DFT results

Crystal; Space group; Method; Result
trigonal Au3BS3; P-3m1; r2SCAN+rVV10; "ρ 6.40 g cm⁻³; E_compound − E_competing phases 127 meV per atom; E_coh per atom 3.94 eV/atom"
α-GaAgO2; R-3m; fully quasi-harmonic phonons in HSE06 (with r2SCAN's k-mesh correction); HSE06 fully quasi-harmonic mean linear CTE at 300 K 8.6 ppm/°C